According to PET-OMat-S (machine-learned potential), ScZrTi2P2 in I4mm has an E_form of -1.16 eV/atom. According to r²SCAN, BaCa2FeO5 in Immm has an E_form of -2.64 eV/atom.